Calculated properties

We ran r²SCAN with independent particles and HSE06's gap on MgIn2O2Cl4 (space group C2/m) (gap: HSE06, wavelength: 589, thickness: 500) and found that its high-frequency dielectric constant ε_∞ in the independent-particle approximation is 3.31.
When HO–Si–NH–Si(NH)–NH2 dimers at −1% strain is calculated with DFT-PBE, the strain plus steric repulsion energy is 0.72 eV per dimer and the ionisation energy I is 3.74 eV.
When hBN with substitutional C at the B(-1,0), B(-1,1), B(0,0), B(0,1), N(-1,-1), N(-1,0), N(0,-1) and N(0,0) sites is calculated with ΔSCF with r²SCAN (spin-purified singlet), the ZPL energy is 1.867 eV.
When CuAcO2 (space group Pnma) is calculated with r²SCAN+rVV10, the net spin moment is 0.0 μB/atom.